Simulation summary

1. orthorhombic HgSe4SnTl2 (#21): r2SCAN+rVV10 bulk modulus 37 GPa
2. monoclinic MgO2V (#12): PBE+D3 density 4.74 g/cm³
3. D03 Fe3Ni: r2SCAN bulk modulus 186 GPa
4. Ca5Pt3Au2 (Cmcm): r2SCAN theoretical band gap 0.00 eV
5. cubic Fe7Ti (#229): r2SCAN magnetic moment 1.93 μB/atom
6. triclinic Fe2Li5O7 (#2): r2SCAN+U density 3.68 g/cm³, energy above competing phases 7 meV/atom
7. MgTiCu2 (Fm-3m): r2SCAN formation energy -0.08 eV/atom
8. orthorhombic CsO4Re (#62): r2SCAN volume 20.6 Å³/atom
9. tetragonal As4Cd3Li6 (#111): r2SCAN magnetic moment 0.00 μB/atom
10. rhombohedral CdCsN3O6 (#146): HSE06 theoretical least direct gap 4.38 eV, density 3.80 g/cm³
11. hexagonal K5NaP2 (#187), gap: G0W0, wavelength: 589, thickness: 500: an independent-particle absorption spectrum (r2SCAN+rVV10, shifted to G0W0's gap) theoretical height of the onset of absorption above the band gap 0.34 eV, refractive index at 589 nm 2.79, birefringence at 589 nm 0.019
12. MoSeS (P3m1): r2SCAN+D4 formation energy -0.87 eV/atom